We ran r²SCAN with spin–orbit coupling on Ag3BO3 (R-3c, #167) and found that its valence-band spin splitting is 0.00 meV, its valence-band linear Rashba/Dresselhaus spin-splitting coefficient is 0.00 eV Å, its conduction band spin-splitting energy is 0.00 meV and its spin-splitting coefficient α_CB is 0.00 eV Å.
When BaSe2Y (R3m, #160) is calculated with r²SCAN+rVV10, the daylight transmittance of a 10 nm film is 86 %, the hyperbolic bandwidth is 0.15 eV and the average imaginary part of the interband relative permittivity (800–2500 nm) is 8.2.
When Y2Rh2O7 (Fd-3m) is calculated with DFT (r2SCAN), the N(E_F) is 0.26 per eV per atom.
When C8H7F3O6PbS (P-1, #2) is calculated with r²SCAN+rVV10, the m_h* at 11° from [10−1] is 5.0 m0, the effective mass of holes at 19° to the b-axis is 16 m0 and the m_h* at 23° from [1−11] is 26 m0.
When AcILiN (R3m, #160) is calculated with r²SCAN+rVV10, the average atomic basin volume of lithium from Bader analysis is 3.6 Å^3, the average atomic basin volume of actinium from Bader analysis is 27.8 Å^3, the average atomic basin volume of nitrogen from Bader analysis is 22.8 Å^3 and the average atomic basin volume of iodine from Bader analysis is 46.5 Å^3.
When PtAuF6 (P-1) is calculated with hybrid DFT (HSE06), the computed VBM–CBM gap is 2.39 eV.
When Cl2I4PtRb2 (C2/m, #12) is calculated with hybrid DFT (HSE06), the computed direct band gap is 1.55 eV, the computed energy gap including spin-orbit interaction is 1.25 eV and the computed lowest direct bandgap including spin-orbit interaction is 1.55 eV.
We ran DFT (r2SCAN) on Ca2H6Mg (P-3m1, #164) and found that its effective hole mass parallel to the ab plane is 0.94 m0 and its c-axis hole effective mass is 0.21 m0.
We ran DFT (r2SCAN) on Mn5Pd6Ga (Immm) and found that its orbital-resolved DOS at E_F for Mn 3d (eV⁻¹ per Mn atom) is 0.21, its orbital-resolved DOS at E_F for Pd 4d (eV⁻¹ per Pd atom) is 0.17, its orbital-resolved DOS at E_F for Ga 4s (eV⁻¹ per Ga atom) is 0.069 and its orbital-resolved DOS at E_F for Ga 4p (eV⁻¹ per Ga atom) is 0.72.
When Ag3BaSb2 (C2/m, #12) is calculated with r²SCAN+rVV10, the real part of the dielectric constant at a wavelength of 633 nm is 9.7 and the imaginary part of the dielectric constant at a wavelength of 633 nm is 14.
We ran DFT (r2SCAN) on CSnZr2 MAX phase and found that its bare conduction-electron plasma energy E_p is 4.89 eV, its minimum unscreened plasma energy over polarizations is 3.64 eV, its lowest-energy plasmon is 16.25 eV, its absorptance averaged over the solar spectrum in the opaque limit is 47 %, its daylight transmittance of a 10 nm film is 26 % and its hyperbolic bandwidth is 0.00 eV.
When B2Co5MnSc2 (P4/mbm, #127) is calculated with DFT (r2SCAN), the per-atom electron population of the occupied B(2p) states is 2.8 and the occupied B 2p band center relative to the Fermi level is -3.92 eV.